First-principles data

* TaF5 adsorbed on bare monoclinic HfO2(-111), coverage 0.76 per nm², intact: r2SCAN+rVV10 (remark: at best metastable, as a reacted form is lower in r2SCAN+rVV10) shortest bond from adsorbate F to surface Hf 2.15 Å, shortest bond from adsorbate Ta to surface O 1.90 Å, largest change in Ta-F bond length on adsorption 0.230 Å